## a-SiO2 slab with 4.1 surface OH per nm², reaction O-H* + Ru(EtCp)2 → O-Ru(EtCp)* + EtCpH (Ru(EtCp)2 = bis(ethylcyclopentadienyl)ruthenium) at a full inhibitor layer of (diethylamino)trimethylsilane (bound by SiMe3(NEt2) + H* → SiC3H9* + C4H11N; 2.8 per nm²), 1.45 nm² periodic slab, gas held at 10 Pa
transition-state theory on ωB97M-V//r2SCAN+rVV10 results
remark: not checked against measurements; from a constrained structure, not a true saddle; one patch of a glass that a learned potential made; the final products' energy is unknown; the slab has a lower form; with estimated vibrations
log10 of the net rate per site in s⁻¹, ignoring competing reactions (150 °C): -64.7
log10 of the net rate per site in s⁻¹, ignoring competing reactions (250 °C): -53.0
log10 of the net rate per site in s⁻¹, ignoring competing reactions (350 °C): -45.0

## amorphous Si3N4 with 4.3 NH2 and 4.3 NH per nm², reaction Mo(CO)6 → Mo(CO)5* + CO at a full inhibitor layer of pivalic acid (bound by tBuCOOH + NH2* → C5H9O2* + NH3; 3.4 per nm²), less one molecule per cell,, 1.16 nm² cell, gas at 10 Pa
transition-state theory on HSE06-D3(BJ)//r2SCAN+rVV10 results
remark: not checked against measurements; its edge-sharing tetrahedra may be unusually reactive; one patch of a glass that a learned potential made; the slab has a lower form; with estimated vibrations
log10 of the net rate per site in s⁻¹, ignoring competing reactions (150 °C): -15.1
log10 of the net rate per site in s⁻¹, ignoring competing reactions (250 °C): -12.3
log10 of the net rate per site in s⁻¹, ignoring competing reactions (350 °C): -10.3

## bare a-HfO2, reaction [C6H5N]H* + MoCl5 → [C6H5N]MoCl4* + HCl at a full inhibitor layer of aniline (bound by aniline → C6H6N* + H*; 1.7 per nm²), less one molecule per cell,, 1.19 nm² periodic slab, gas held at 10 Pa
transition-state theory on HSE06-D3(BJ)//r2SCAN+rVV10 results
remark: not checked against measurements; an upper limit; one patch of a glass that a learned potential made; other bonds change too; the reference layer relaxed to a lower form; with estimated vibrations
log10 of the net rate per site in s⁻¹, ignoring competing reactions (250 °C): 4.1
log10 of the net rate per site in s⁻¹, ignoring competing reactions (400 °C): 4.1
log10 of the net rate per site in s⁻¹, ignoring competing reactions (550 °C): 4.0

## bare TiN(100), reaction [C6H5S]* + Ru(tmm)(CO)3 → [C6H5S]Ru(tmm)(CO)2* + CO (Ru(tmm)(CO)3 = tricarbonyl(trimethylenemethane)ruthenium) at a full inhibitor layer of benzenethiol (bound by PhSH → C6H5S* + ½ H2; 2.8 per nm²), 1.78 nm² cell, gas at 10 Pa
transition-state theory on optB88-vdW//r2SCAN+rVV10 results
remark: not checked against measurements; a higher saddle may lie on the way; a spectator ligand has slipped on or left its metal; an unconfirmed saddle; its electronic state is in doubt; the separated products may be too high; with estimated vibrations
log10 of the net rate per site in s⁻¹, ignoring competing reactions (150 °C): -11.8
log10 of the net rate per site in s⁻¹, ignoring competing reactions (250 °C): -10.0
log10 of the net rate per site in s⁻¹, ignoring competing reactions (350 °C): -8.7

## a-Al2O3 slab with 7.2 surface OH per nm², reaction O-H* + Ru(dmbd)(CO)3 → O-Ru(CO)3(dmbd·H)* (Ru(dmbd)(CO)3 = tricarbonyl(2,3-dimethylbutadiene)ruthenium), 1.11 nm² periodic slab, gas held at 10 Pa
transition-state theory on HSE06-D3(BJ)//r2SCAN+rVV10 results
remark: r2SCAN+rVV10 missed its lab check on sticking probabilities; a lower path may exist; one patch of a glass that a learned potential made; the product can fall back, so it assumes a further step that takes 1 s; the slab has a lower form; with estimated vibrations
log10 of the net rate per site in s⁻¹, ignoring competing reactions (150 °C): -12.4
log10 of the net rate per site in s⁻¹, ignoring competing reactions (250 °C): -12.8
log10 of the net rate per site in s⁻¹, ignoring competing reactions (350 °C): -13.1
log10 of the net rate per site in s⁻¹, ignoring competing reactions (450 °C): -13.3

## hydroxylated monoclinic ZrO2(-111), with 4.5 bridging OH per nm², carrying the product of O-H* + MoO2Cl2 → O-MoO2Cl* + HCl, reaction MoO2Cl* + H2 → MoHO2* + HCl, 1.33 nm² periodic slab, gas held at 10 Pa
transition-state theory on HSE06-D3(BJ)//r2SCAN+rVV10 results
remark: not checked against measurements; the precursor's own reaction is doubtful
log10 of the net rate per site in s⁻¹, ignoring competing reactions (150 °C): -15.4
log10 of the net rate per site in s⁻¹, ignoring competing reactions (250 °C): -12.0
log10 of the net rate per site in s⁻¹, ignoring competing reactions (350 °C): -9.6
log10 of the net rate per site in s⁻¹, ignoring competing reactions (450 °C): -7.9

## bare (0001) face of ruthenium, reaction RuCp2 → C10H9Ru* + H* (by C-H scission; RuCp2 = bis(cyclopentadienyl)ruthenium) at a full inhibitor layer of ethanol (bound by EtOH → C2H5O* + ½ H2; 5.7 per nm²), 1.57 nm² periodic slab, gas held at 10 Pa
transition-state theory on r2SCAN+rVV10 results
remark: not checked against measurements; an unconfirmed saddle; assumes that the H is carried off; the inhibitors move aside, over an unknown barrier; with estimated vibrations
log10 of the net rate per site in s⁻¹, ignoring competing reactions (150 °C): -4.5
log10 of the net rate per site in s⁻¹, ignoring competing reactions (250 °C): -3.7
log10 of the net rate per site in s⁻¹, ignoring competing reactions (350 °C): -3.1

## bare Cu(111), reaction Si(nPr)Cl3 → Si(nPr)Cl2* + Cl* (Si(nPr)Cl3 = trichloro(propyl)silane), 0.88 nm² cell, gas at 10 Pa
transition-state theory on r2SCAN+rVV10 results
remark: this method missed its lab check on sticking probabilities; the product can fall back, so it assumes a further step that takes 1 s
log10 of the net rate per site in s⁻¹, ignoring competing reactions (150 °C): -2.6
log10 of the net rate per site in s⁻¹, ignoring competing reactions (250 °C): -2.2
log10 of the net rate per site in s⁻¹, ignoring competing reactions (350 °C): -2.0
log10 of the net rate per site in s⁻¹, ignoring competing reactions (450 °C): -2.4

## bare Mo(110), reaction MoO2Cl2 → MoO2Cl* + Cl* at a full inhibitor layer of butanal (bound by butanal → C4H7O* + ½ H2; 5.9 per nm²), less one molecule per cell,, 1.54 nm² cell, gas at 10 Pa
transition-state theory on rev-vdW-DF2//r2SCAN+rVV10 results
remark: not checked against measurements; from a constrained structure, not a true saddle; the adsorbed precursor is ionized, so this holds only at about one per cell; the product can fall back, so it assumes a further step that takes 1 s; the top may be a constrained point on the way into the layer; with estimated vibrations
log10 of the net rate per site in s⁻¹, ignoring competing reactions (250 °C): -6.2
log10 of the net rate per site in s⁻¹, ignoring competing reactions (400 °C): -8.0
log10 of the net rate per site in s⁻¹, ignoring competing reactions (550 °C): -9.1

## bare (110) face of tungsten, reaction HfCl4 → HfCl3* + Cl* at a full inhibitor layer of tris(dimethylamino)(methyl)silane (bound by SiMe(NMe2)3 → SiC5H15N2* + C2H6N*; 1.3 per nm²), less one molecule per cell,, 1.48 nm² periodic slab, gas held at 10 Pa
transition-state theory on optB88-vdW//r2SCAN+rVV10 results
remark: not checked against measurements; the product can fall back, so it assumes a further step that takes 1 s; with estimated vibrations
log10 of the net rate per site in s⁻¹, ignoring competing reactions (150 °C): -4.5
log10 of the net rate per site in s⁻¹, ignoring competing reactions (250 °C): -3.5
log10 of the net rate per site in s⁻¹, ignoring competing reactions (350 °C): -2.9